Simulation summary

compound & space group & system & functional & remark & result \\
\hline
tBuNHNH2 adsorbed on α-cristobalite SiO2(101) with 4.9 single silanols per nm² & - & non-dissociative adsorption, θ = 0.61 nm⁻² & HSE06-D3//r²SCAN+rVV10 & the same calculation in r2SCAN+rVV10 missed its lab check & adsorption energy E$_{ads}$ (negative = exothermic) -1.03 eV \\
perovskite BaTiO$_3$ with 1 Ga_Ti and 1 Nb_Ti substitutions in 8 formula units & - & most favorable arrangement found, cell and ions relaxed, space group Cm (No. 8), referred to pseudo-cubic axes a ≤ b ≤ c & DFT-PBEsol & not checked against measurements & lattice constant a 3.989 Å; cell parameter along the b axis 3.989 Å; lattice parameter c 4.013 Å; volume per formula unit 63.84 Å^3; mean angle subtended at a shared anion by adjacent octahedral cations 174.7 degrees; largest absolute difference between a cell angle and 90° 0.1 degrees \\
borosilicate glass with four B to 15 Si (modelled as Si30B8O72) & - & reaction B-O + H2O → B-OH + H-O of one molecule with one B-O bond, at one 1.37 Å bond picked as typical, with the attacked B bonded to 3 O, and the leaving O to 1 B and 1 Si at an angle of 130° to the bond & rev-vdW-DF2 on r²SCAN+rVV10 geometries & not checked against measurements; the glass is a bond-switching model; other bonds change too & encounter complex energy relative to the infinitely separated molecule and glass -0.47 eV \\
antiparallel two-layer stack with ZrSe$_2$ below, SnSe$_2$ above and atomic planes ordered AbC AcB from the bottom up & - & atomic planes listed from the bottom, A/B/C for anions, layers strained to share one in-plane unit cell & DFT (LDA) & not checked against measurements & vdW gap d$_{vdW}$ (atomic plane to atomic plane) 2.821 Å; electrostatic potential difference (vacuum above minus vacuum below) 109.8 mV; interlayer shear mode frequency in the rigid-layer approximation 17.5 cm^-1; interlayer breathing frequency ω$_{LB}$ in the rigid-layer model 34.3 cm^-1 \\
clean Cu(111) surface & - & TiBr4 adsorbed, lateral cell area: 0.88 nm² & transition-state theory on r²SCAN+rVV10 & - & activation energy for molecular desorption from the Arrhenius equation at 250 °C 1.86 eV; log₁₀ of the Arrhenius prefactor for desorption of the intact molecule, in s⁻¹, at 250 °C 16.9; log10 of the rate coefficient for molecular desorption in s⁻¹ at 150 °C -5.3; log10 of the rate coefficient for molecular desorption in s⁻¹ at 250 °C -1.0; log10 of the rate coefficient for molecular desorption in s⁻¹ at 350 °C 1.8; log10 of the rate coefficient for molecular desorption in s⁻¹ at 450 °C 3.9 \\
chlorine-passivated Si(100)-2×1 surface with a single Cl on every dimer atom & - & F atom (bonded to Si of the surface; F-surface Si 1.60 Å) of reacted F2 (split into 2 × F (on Si)), areal coverage of 0.85 per square nanometer & PBEsol ΔSCF on r²SCAN+rVV10 geometries & other products may be lower & F 1s binding energy (referenced to the vacuum level of the adsorbate-free surface, calibrated to one measured line) 690.97 eV \\
clean Mo(110) surface & - & surface Mo atom (bonded to H and 10 Mo; level with the adsorbate-free surface's top heavy atom; one of 3 alike) beside adsorbed atomic H, areal coverage of 0.89 per square nanometer & r²SCAN on r²SCAN+rVV10 geometries & - & ground-state Bader charge of Mo 0.09 e; atoms-in-molecules (AIM) charge on Mo with the core vacancy present and its charge counted -0.34 e; spread of the Mo 3d5/2 initial-state shifts across like atoms (highest minus lowest) 0.05 eV \\
O impurity at the hcp Ru (10$\bar{1}$1)[1$\bar{2}$10] symmetric tilt GB & - & at interstitial sites, 2.53 atoms nm⁻² of solute & LAK + Landauer transport & the same calculation in r2SCAN missed its lab check on pure metals' clean boundaries; may not be converged & solute-induced increase in specific grain boundary resistance 0.226 fΩ m²; specific resistance (resistance × area) 0.514 fΩ m²; mean electron reflection probability 45.6 %; specific Landauer conductance (per unit area) 0.8866 ×10¹⁵ S/m² \\
zinc-blende boron monoarsenide & - & substitutional Mo impurity at the B site, net charge -1 per defect, number density 1 x 10^20/cm^3, scattering by free charge carriers excluded & PBEsol (partly with r²SCAN force constants) + T-matrix and Boltzmann transport & the same calculation in r2SCAN missed its lab check on dopants that give free carriers; from a small supercell, whose images affect the defect strongly & average phonon-defect scattering rate at 1.5 THz 1.1 ns⁻¹; average phonon-defect scattering rate at 2 THz 5.7 ns⁻¹; average phonon-defect scattering rate at 3 THz 230 ns⁻¹; average phonon-defect scattering rate at 4 THz 110 ns⁻¹; average phonon-defect scattering rate at 6 THz 70 ns⁻¹; average phonon-defect scattering rate at 8 THz 39 ns⁻¹ \\
Al(CH$_3$)F(ads) on Al$_3$Ti(110) with Al termination & - & - & r²SCAN+rVV10//rev-vdW-DF2 & the same calculation in rev-vdW-DF2 missed its lab check & formation energy relative to Al(s), CH$_4$(g), HF(g) and H$_2$(g) -2.04 eV \\
an isolated pair of neutral Be and Cd atoms & - & lowest electronic state found, spin-unrestricted & scalar-relativistic r²SCAN & - & spin-squared expectation value ⟨S²⟩ at 0.9 Å 2.01; spin-squared expectation value ⟨S²⟩ at 1 Å 2.01; spin-squared expectation value ⟨S²⟩ at 1.1 Å 2.01; spin-squared expectation value ⟨S²⟩ at 1.2 Å 2.01; spin-squared expectation value ⟨S²⟩ at 1.3 Å 2.01; spin-squared expectation value ⟨S²⟩ at 1.4 Å 2.02 \\
reaction Nb(NH$_2$)$_2$(g) + e⁻ → Nb(NH$_2$)⁺(g) + NH$_2$⁻(g) + e⁻ & - & - & CCSD(T)//ωB97X-D3(BJ) & not checked against measurements & minimum energy thermochemically required for the reaction at 0 K 9.98 eV \\
gas-phase dissociation MoMe → Mo + CH3 & - & - & r²SCAN-D4//ωB97X-D3(BJ) & not checked against measurements & BDE(0 K) 1.94 eV \\
gaseous NbMe4⁺ & - & singlet, cation of: tetramethylniobium & ωB97X-D3(BJ) & - & zero-point energy correction 3.764 eV \\
Ruddlesden-Popper Sr$_3$Ti$_2$O$_7$ with 1 Sr replaced by La and 1 Ti replaced by Al per 2 formula units & - & lowest arrangement found, stress-free, space group Pm, the ideal Ruddlesden-Popper cell's axes a ≤ b, single domain at 0 K and fixed strain & DFT (LDA) & the same calculation in r2SCAN+rVV10 missed its lab check; a very soft mode makes the permittivity uncertain along one axis; functionals disagree on whether it's polar; its symmetry isn't settled & mean static relative permittivity 79.3; static dielectric constant ε$_0$ in the a direction 105; b-axis static dielectric constant 105; static dielectric constant along c 28.4 \\
the aqueous reaction H2O + H6O5Si3 (SMILES O[Si]1(O)O[SiH2]O[SiH2]O1) → Si(OH)3(OSiH2OSiH2OH) & - & undissociated molecules at 1 mol/L in pure water, no explicit solvent & r²SCAN-D4/SMD//B3LYP-D4 & checked against only a few measurements & G(products) − G(reactants) at 25 °C 8.9 kJ/mol \\
oxygen at the coincidence interface joining the (111) face of copper to the tantalum-terminated (0001) face of trigonal Ta$_2$N & - & solute replacing the most compressed Cu atom, one per 0.72 nm², 13:9 surface-cell coincidence, 13.9° rotation, strain on Ta$_2$N -1.2% and -1.2% & DFT-r2SCAN & not checked against measurements; an idealized interface, with no sites tried inside the Ta2N & solute trapping energy relative to an interstitial site in bulk Cu, negative if trapped -1.23 eV \\
amorphous In-Ga-Zn oxide (In:Ga:Zn = 2:1:1) & - & O atom (bonded to 2 In and 2 Zn; 3.64 Å from the defect) at interstitial H (charge -1; as a hydroxyl; nearest metals Zn at 2.5 Å, Ga at 2.8 Å, In at 2.8 Å, In at 3.0 Å and In at 3.0 Å) & LAK on r²SCAN geometries & such values missed their lab check; a learned potential made the glass; it may ionize in a larger cell; metals trap two of the electrons, and in HSE06 such forms are almost never as stable as charge +1 & ¹⁷O NMR quadrupolar coupling parameter C_Q -1.68 MHz \\
a free-standing (001) film of 6 cation layers cut from polar orthorhombic (Pca21) HfO2 & - & polar axis c, 1×2 cell, with 2 × (OH⁻ added on the positive face and H⁺ added on the negative face), doped with 2 Dy for Hf and 1 O vacancy per 52 Å² cell, dopants in the middle layers & r²SCAN+rVV10 & not checked against measurements; the doped film is only metastable & ⟨ECoN⟩ of Dy 5.8; average Dy bond length 2.240 Å; avg. Dy partial charge (Bader) 2.09 e; minimum Dy–Dy separation 3.42 Å; minimum distance r$_{min}$ from Dy to the O vacancy site 1.94 Å; avg. bond-vector change (far from dopants) 0.14 Å \\
O₂Si≡Si• centre near the SiO$_2$/Si(110) interface & - & 1.4 Å into the amorphous SiO2 from interface 1, total charge +1, reaction: Si-H + H on an anion → bare Si + H2 & HISS + transition-state theory with a kT/h prefactor & one path at one site in one model; the same calculation in HSE06 missed its lab check & log10(k$_{forward}$ [s⁻¹]), ZPE included, at 125 °C 7.7; log10(k$_{forward}$ [s⁻¹]), ZPE included, at 400 °C 10.1; log10 of the backward rate constant in s⁻¹, including ZPE correction, at 125 °C 8.0; log10 of the backward rate constant in s⁻¹, including ZPE correction, at 400 °C 10.2 \\
beta-trisilicon tetranitride & - & substitutional C impurity at the N site paired with a substitutional P impurity at the Si site, charge -1, spin 1/2, on the N site with 3 Si at a mean 1.74 Å, about Cs symmetry, nucleus: P with 1 C at 1.71 Å and 3 N at 1.73 to 1.82 Å, part of the defect and with the most spin & DD-PBE0 on HSE06 geometries & this charge is never the stable one & ∫(ρ↑ − ρ↓) dV over the atom's Voronoi cell 0.401 electrons \\
gaseous [FeCl3]2 & - & - & ωB97M(2)//PBE0-D3(BJ) & a ground state's spin is unsure & energy of the undecet relative to the singlet 7.6 kJ/mol \\
VF3 & R-3c & - & optB88-vdW//rev-vdW-DF2 & not checked against measurements; open d shells are described poorly without a U & ΔG$_f$(200 °C) from V(s) and F$_2$(g, 1 bar), harmonic approximation -2.753 eV atom⁻¹; ΔG$_f$(300 °C) from V(s) and F$_2$(g, 1 bar), harmonic approximation -2.691 eV atom⁻¹; ΔG$_f$(400 °C) from V(s) and F$_2$(g, 1 bar), harmonic approximation -2.630 eV atom⁻¹ \\
reaction CHC* → CH* + C* on the Si-terminated tetragonal MoSi$_2$(112) surface & - & - & harmonic transition-state theory on rev-vdW-DF2 & this method missed its lab check on barriers; the surface itself rearranges; a much lower path may exist & lg(k$_{rev}$/s⁻¹) at 300 °C, site-normalised, unit coverages 0.4 \\